Ni5S7O (Cm); DFT-r2SCAN (remark: doubtful: the cell and its end members may not have kept one structure); mixing energy relative to Ni5O8 and Ni5S8 in the C2/m structure 53.62 meV/atom